DFT results

crystal	case	theory	remark	result
adsorbed HCN on Co(0001)	-	detailed balance with unit sticking on RPBE//rev-vdW-DF2	the same calculation in rev-vdW-DF2 missed its lab check on binding energies	log10 of the desorption rate constant in s⁻¹ (200 °C) 6.5; log10 of the desorption rate constant in s⁻¹ (300 °C) 8.3; log10 of the desorption rate constant in s⁻¹ (400 °C) 9.5
amorphous mixed oxide of indium, gallium and zinc in the atomic proportions 4:2:3	Zn atom (bonded to 4 O at 1.93 to 2.05 Å), defect-free quenched configuration #1	HSE06 on r2SCAN geometries	such values missed their lab check; a learned potential made the glass	quadrupole coupling C_Q of ⁶⁷Zn -18.3 MHz
CsCl-type RuGa	-	r2SCAN+SOC	not checked against measurements	squared Drude plasma energy 56.3 eV²
CH2NH* → CH2N* + H* on Ir(111)	-	optB88-vdW//rev-vdW-DF2	not checked against measurements	reaction energy (each species adsorbed separately) 0.04 eV